Compound  Space group  Case  Theory  Result
KAgC2N2  #166  -  TASK  hole conductivity effective mass (directional harmonic mean) 3.643 m_e
Ni2CuS6  #12  lattice parameters set to Ni2CuSe6 values  r²SCAN+D3(BJ)  average nearest-neighbor distance 2.291 Å; ⟨d⟩ from the S site to its 3 NNs 2.365 Å